Calculated properties

Pd$_{2}$Ge$_{2}$SeS (P2$_{1}$, #4) by r2SCAN → average distance from S to its 4 nearest neighbors 2.477 Å, average distance from Se to its 4 nearest neighbors 2.522 Å
PbSn$_{4}$S$_{5}$ (I4, #79), neutral S vacancy (next to 1 Pb and 5 Sn), relative to the pure elements, supercell of 30 atoms by optB88-vdW (remark: doubtful: it includes the strain energy of another functional's geometry) → E$_{f}$ 2.52 eV
Mg$_{2}$Pt$_{5}$P$_{2}$ (P4/mmm, #123) by HSE06 → N(E) within ~0.4 eV of E$_{F}$ 0.172 states/eV per atom
AgAlGeSe$_{4}$ (I$\bar{4}$, #82), As substitutional on Se, on 1 of 20 sublattice sites by PBEsol → substitution energy 1.58 eV
Hf3Ti3GeSi2 (P31m) by r2SCAN → lattice constant a 7.023 Å, c-axis lattice parameter 3.642 Å
delafossite CuAlO2 (R-3m), Sb substituting for Cu, 1 in 13 by r2SCAN → substitution energy 1.36 eV
CaIrSn(100) surface (P4/nmm, #129), 11.0 Å thick layer by WC → calculated band gap E$_{g}$ 0.00 eV
Ag$_{2}$Cu$_{3}$F$_{8}$ (C2/m, #12) by r2SCAN → total magnetic moment per atom 0.23 Bohr magnetons per atom
MgPd$_{6}$Ag$_{5}$(010) surface (Cmmm, #65), 18.0 Å thick layer by PBEsol → calculated band gap E$_{g}$ 0.00 eV
Li$_{2}$HfCl$_{6}$, Br substitutional on Cl in a sheet, on 1 of 24 sublattice sites by HSE06 → calculated largest E$_{g}$ near the Fermi energy 5.356 eV, calculated highest occupied to lowest unoccupied eigenvalue gap 5.356 eV
MnFe$_{4}$Co$_{6}$Ge (Imm2, #44) by PET-OMat-S (machine-learned potential) → v$_{t}$ (polycrystal) 3.128 km s⁻¹, θ$_{D}$^el 458.3 K
Sc$_{6}$O$_{5}$(010) surface (C2/m, #12), 14.1 Å thick layer by r2SCAN → work function 2.91 eV
Ca2GaAl (Cmcm), In substituting for Al, 1 in 8 by rev-vdW-DF2 (remark: doubtful: it includes the strain energy of another functional's geometry) → substitution energy -0.09 eV
ordered Mg$_{0.125}$Zn$_{0.875}$O (R3m, #160), Ni substitutional on Zn (site 4 of 7), on 1 of 21 sublattice sites by PBEsol → substitution energy 2.44 eV
Sc5GeTe5 (C2/m) by PBEsol (remark: without LO-TO splitting) → highest Γ-point phonon frequency 237 1/cm
Au$_{5}$Ag$_{5}$Sn$_{2}$ (C2/m, #12) by HSE12s → N(E) within ~0.4 eV of E$_{F}$ 0.237 states/eV per atom
Cs$_{2}$Na$_{4}$CuAgO$_{4}$ (Cmmm, #65) by PBEsol+U (remark: doubtful: it includes the strain energy of another functional's geometry) → energy relative to the composition-weighted average of CsNa$_{2}$CuO$_{2}$ and CsNa$_{2}$AgO$_{2}$ in their I4/mmm forms 3.567 meV atom⁻¹
full-Heusler CrCo$_{2}$Ga, Mn substitutional on Cr, on 1 of 8 sublattice sites by PBEsol+DMFT → maximum long-time d-shell magnetic moment in the paramagnetic phase 3.355 μB, largest instantaneous d-shell magnetic moment 3.551 μB
RhCo$_{2}$Ni$_{2}$Al$_{5}$(101) surface (P4/mmm, #123), 11.2 Å thick layer by PBEsol → E$_{surf}$ 2.72 J/m²
Pb$_{4}$Ti$_{2}$ZrSnO$_{12}$ (Fmm2, #42) by PBEsol → max. Γ phonon freq. (computed cell) 807.5 1/cm
ilmenite NiTiO$_{3}$ (R$\bar{3}$, #148), Cd substitutional on Ni, on 1 of 8 sublattice sites by PBEsol+DMFT (remark: not the ground state) → maximum long-time d-shell magnetic moment in the paramagnetic phase 1.864 μB, largest instantaneous d-shell magnetic moment 1.905 μB
trirutile Ta$_{2}$VO$_{6}$ by vdW-DF2 (remark: not the ground state) → maximum spin magnetic moment on a single atom 2.393 μB
Hf2PtSe3Te3, sheet by r2SCAN → lattice constant a 3.884 Å, lattice parameter b 19.70 Å, out-of-plane distance between the outermost atoms 3.592 Å
GaNbO$_{4}$(010) surface (Pnc2, #30), 7.0 Å thick layer by PBEsol → E$_{vac}$ − E$_{VBM}$ 8.80 eV